crystal & symmetry & method & absorption cross section per particle volume (C_abs/V) for a small sphere immersed in water, 400 to 700 nm [μm²/μm³] & absorption cross section per particle volume (C_abs/V) for a small sphere immersed in water, 700 to 1350 nm [μm²/μm³] \\
\hline
Sr₂Au₄In₃Ga & P4̄m2 & r2SCAN & 27 & 4.0 \\
AuSbAs₂ & R3m & r2SCAN & 4.5 & 1.1 \\
Ca2Au3 & P4/mbm & r2SCAN & 26 & 7.3 \\
Ca₂ZnN & Cmcm & r2SCAN & 26 & 10 \\
MnCo₄ & I4/m & r2SCAN & 15 & 4.8 \\
Mg₂InSn₂ & P4/mbm & r2SCAN & 6.3 & 2.4 \\
InSn₅Se₆ & C2/m & r2SCAN+rVV10 & 9.0 & 3.1 \\
Y₄N₃S & P6₃/mmc & r2SCAN & 6.8 & 24 \\